| Formula | Space group | Functional | Result |
|---|---|---|---|
| CrZrV<sub>2</sub>O<sub>6</sub> | R3 | r2SCAN | formation energy from the elements -2.82 eV atom⁻¹ |
| Rb<sub>2</sub>SnTe<sub>4</sub> | P2<sub>1</sub>/m | r2SCAN+rVV10 | rigidity modulus 7 GPa; Young's modulus 19 GPa |